1. Ag2O3S (P21/c, No. 14), (010) surface plane, Ag termination above Ag and O: r2SCAN outward displacement of the outermost Ag atoms relative to the slab centre -0.84 Å
2. CdMgTe4Zn2 (I-42m, No. 121), (001) surface plane, half a layer of Zn termination above 2 Te, from the bulk band edges: r2SCAN+rVV10 VBM depth below vacuum 5.47 eV
3. B (Pnnm), interstitial H: HSE06 (remark: further charges may be stable) trap level Et − Ev (+1/-1) 2.16 eV, trap depth Ec − Et (+1/-1) 0.06 eV
4. LaCuMgFeO6 (Pc), (010) surface, ending in O over O and La: r2SCAN magnetic moment within the atomic spheres of the uppermost Cu atoms 0.03 μ_B, magnetic moment within the atomic spheres of the uppermost Fe atoms 2.73 μ_B
5. La2O7Zr2 (C2/m, No. 12), Zr antisite on the La site, in the growth that favours it most: r2SCAN with HSE06 band edges (remark: further charges may be stable) charge-state +1 formation energy (EF at the VB maximum) -3.83 eV, charge-state 0 formation energy (EF at the VB maximum) 1.02 eV, charge-state -1 formation energy (EF at the VB maximum) 6.94 eV, charge-state -2 formation energy (EF at the VB maximum) 12.74 eV, charge-state -3 formation energy (EF at the VB maximum) 18.49 eV
6. Mo6S8Sb (R-3, No. 148), single palladium impurity atom: r2SCAN (remark: it replaces Sb) enthalpy of solution at saturation 0.36 eV, volume change ΔV -2.5 Å³ per solute atom
7. rhombohedral FGdO, (10-11) surface plane, F termination above Gd, from the bulk band edges: r2SCAN electron affinity 2.45 eV
8. ordered In0.875Al0.125P (F-43m, No. 216), Sn atom occupying an In lattice site, site 4a at 0 0 0, in the growth that favours it most: r2SCAN+rVV10 with HSE06 band edges charge-state +1 formation energy (EF at the VB maximum) -0.90 eV, charge-state 0 formation energy (EF at the VB maximum) 0.78 eV, charge-state -1 formation energy (EF at the VB maximum) 3.03 eV
9. NiPt0.75Fe0.25 (P4/mmm, No. 123), configurationally random alloy: r2SCAN formation energy -0.15 eV per atom
10. ordered Hg0.75Cd0.25S (Pmn21, No. 31), F atom occupying a S lattice site, site 2a at 0 0.83 0.13, in the growth that favours it most: r2SCAN+rVV10 with HSE06 band edges charge-state +1 formation energy (EF at the VB maximum) 0.07 eV, charge-state 0 formation energy (EF at the VB maximum) 0.95 eV, charge-state -1 formation energy (EF at the VB maximum) 2.28 eV
11. ClO4PrS (P21/c, No. 14), (11-2) surface plane, O termination above O: r2SCAN (remark: 4f levels left out) filled surface-state position with respect to the VB maximum 0.30 eV, mean of the two principal surface stresses (tension positive) 1.2 N/m
12. Mo2O7Y2 (I41/a, No. 88): r2SCAN+U energy above the ground-state hull 0.0 meV atom⁻¹, theoretical density 5.86 g cm⁻³